crystal	symmetry	case	theory	remark	result	measured
Ca2 Ir1 Nb4 Pt3	Amm2	-	GGA-PBEsol	doubtful: the cell and its end members may not have kept one structure	energy of mixing from CaNb2Ir2 and CaNb2Pt2 in the I4/mmm structure 20.73 meV/atom	-
Mg1 Sn1 Zr2	I4/mmm	(1 0 0) surface, 4.3 Å slab	r²SCAN	-	work function 3.8 eV	-
EuVO4	I41/a	-	PBEsol+U+SOC	-	net moment 1.0 μB per atom	-
Ag1 Cu3 Hg2 S8 Si2	P1	-	GGA-PBEsol	-	volume 19 Å³ per atom	-
Rh1 Ru4 Sc5	P4/mmm	(1 0 1) surface, 9.3 Å slab	r²SCAN	-	surface energy 2.3 J/m²	-
Cs2 Ge3 Te5	C2/m	(0 1 0) surface, 4.3 Å slab	HISS	-	electron affinity 3.6 eV	-
erbium vanadate (ErVO4)	I4_1/a	(0 0 1) surface, 8.3 Å slab	HSE	doubtful	calculated band gap 4.2 eV	-
Br6 Cs2 Mn1	Fm-3m	Bi replacing Mn (Bi_Mn), 1-in-4 replacement	PBEsol+DMFT	-	largest lasting moment of a d shell in the paramagnet 3.442 μB; largest instantaneous moment of a d shell 3.643 μB	-
hexagonal WSi2	P6222	Rh substituting for W, 1 in 9	DFT-LDA	doubtful: it includes the strain energy of another functional's geometry	substitution energy 1.0 eV	-
Hg2 Se1 Te4 Zn3	R3m	(11-20) surface, 8.7 Å slab	HSE	-	mean distance to the nearest neighbour 2.596 Å; distance between the film's outermost nuclei 7.599 Å; shortest distance between two atoms 2.408 Å	-
HfPt2S3Se3	-	As substituting for S (site 2 of 3) in a sheet, 1 in 9	r²SCAN	doubtful	work function 5.8 eV	-
Np2Rh2In	P4/mbm	(100) surface, 7.5 Å film	MACE-MPA-0 (machine-learned potential)	-	surface energy 1.3 J/m²	-
Ca1 O8 V2 Zr1	I-4m2	-	r²SCAN	-	volume 13 Å³ per atom	-
Fe3 Rh1 Sb8	P2/m	-	GGA-PBEsol	-	density of states within about 0.4 eV of the Fermi level 0.610 states/eV per atom; spin polarisation near the Fermi level -1.96 %; largest spin moment on one atom 0.465 μB	-
Cd1 Pb4 S3 Te2	Immm	-	AM05	doubtful: it includes the strain energy of another functional's geometry	energy of formation -0.4 eV per atom	-
calcium hydride iodide (CaHI)	P4/nmm	nanosheet, 1L nanosheet	r2SCAN+D3(BJ)	-	ionization potential 6.8 eV	-
Ag2 In1 O4 Sc1	P-3m1	(10-10) surface, 14.0 Å slab	r²SCAN	-	ionization potential 5.5 eV	-
Co1 Fe3 Ni6 Pd2	Pm	Cu replacing Fe (Cu_Fe) (next to 9 Ni and 3 Pd), 1-in-6 replacement	r²SCAN	-	density of states within about 0.4 eV of the Fermi level 0.620 states/eV per atom; spin polarisation near the Fermi level -52.98 %; net spin moment of the cell 28.69 μB; largest spin moment on one atom 3.260 μB	-
Ca2 Ga1 P3 Pd7	I-4m2	neutral Pd vacancy (V_Pd) (site 3 of 4), 26 atoms per supercell	TM	-	density of states within about 0.4 eV of the Fermi level 0.397 states/eV per atom	-
I6 Lu1 Sb1	C2	nanosheet, 2L	HISS	-	calculated smallest direct gap 3.553 eV	-
zinc metasilicate (ZnSiO3)	Pnma	-	WC	doubtful: it includes the strain energy of another functional's geometry	energy of formation -2.2 eV per atom	ZnSiO3 (phase not stated): formation enthalpy = -1260 kJ/mol (298 K)
Ba1 Cu1 Pt1	P-6m2	Ni replacing Pt (Ni_Pt), 1-in-8 replacement	r2SCAN+rVV10	-	substitution energy 1.8 eV	-
Cs1 La1 Te2	R3m	-	HSE	-	calculated smallest direct gap 2.837 eV; hole mass (harmonic mean over directions) 0.565 m_e	-
Ba1 Ge3 Pt1	I4mm	Bi replacing Ge (Bi_Ge) (5-fold site), 1-in-15 replacement	r²SCAN	-	density of states within about 0.4 eV of the Fermi level 0.323 states/eV per atom	-
orthorhombic platinum monosilicide	-	Cu replacing Pt (Cu_Pt), x_Cu = 6.25%	BEEF-vdW	-	density of states within about 0.4 eV of the Fermi level 0.278 states/eV per atom	-
La3 N6 Ti2	-	thin (101)-oriented layer, ca. 8 Å thick, in the ordered crystal's own setting, outermost Ti sites occupied by Zr	HISS	doubtful: this k-mesh is coarse for a metal	work function 4.3 eV	-
Al2 Cu1 Ti3	P2/m	neutral Al-on-Cu antisite defect (Al_Cu), 24 atoms per supercell	r²SCAN	-	mean outward shift of the defect site's first shell of neighbours 0.016 Å; largest shift of a host atom 0.049 Å	-
Ni1 Pt1 Sc1 Sn1	F-43m	neutral Sn-on-Pt antisite defect (Sn_Pt), 32 atoms per supercell	BEEF-vdW	-	density of states within about 0.4 eV of the Fermi level 0.514 states/eV per atom	-
CdCl2-type cobaltous chloride	-	nanosheet, 3L	r²SCAN	-	electron affinity 5.3 eV	-
tetragonal double perovskite strontium zinc tungstate	-	Sc replacing Sr (Sc_Sr), 1-in-6 replacement	SCAN+rVV10	doubtful: the cell's symmetry or starting geometry may have kept it from a lower structure	calculated widest gap near the Fermi level 2.890 eV	-
Cu1 Sr2	I4/mmm	-	PET-OMAD-S (machine-learned potential)	-	volume 33 Å³ per atom	-
Nb3 Rh7	P-1	neutral interstitial N (N_i), supercell of 30 atoms, under niobium-rich conditions	r²SCAN	-	defect formation energy -0.2 eV	-